Computed values

OsSb4 in C222_1 by LDA (remark: doubtful: the gap is so narrow that the bands may be inverted) -> mean electron mass 0.44 m_e
InB3N4 in Cm by MS1 -> mean electron mass 0.38 m_e